DFT results

Compound	Case	Method	Remark	Result
bond-switching model of amorphous SiO2 at normal density	reaction Si-O + HBr → Si-Br + H-O of one molecule with one Si-O bond, site selected for a low-lying product state, Si–O distance 1.63 Å, first shell of 4 O for the attacked Si and 2 Si for the leaving O, Si–O–Si = 133°	PBE0-D3(BJ) on r2SCAN+rVV10 geometries	the glass is a bond-switching model	calculated E_LUMO − E_HOMO at Γ for the starting cell without the molecule 8.31 eV; calculated reactant-state energy gap of the cell at the Gamma point (molecule alongside) 7.08 eV; calculated transition-state band gap at Γ 6.25 eV; calculated cell bandgap at the Γ point after the reaction 7.40 eV
hydroxylated monoclinic HfO2(-111), with 2.3 terminal OH and 2.3 bridging OH per nm²	surface O atom (bonded to 2 Hf, and to C of the adsorbate; 0.9 Å below the adsorbate-free surface's top heavy atom) beside intact adsorbed CH2, coverage 0.76 per nm²	HSE06 ΔSCF on r2SCAN+rVV10 geometries	its lab check passed, but had no case like this; at best metastable, as a reacted form is lower; a bond of the surface opens	binding energy Eb of the oxygen 1s level with respect to the vacuum level of the surface without adsorbates (calibrated to one measured line) 536.39 eV; ΔEB(O 1s) relative to the substrate line 1.20 eV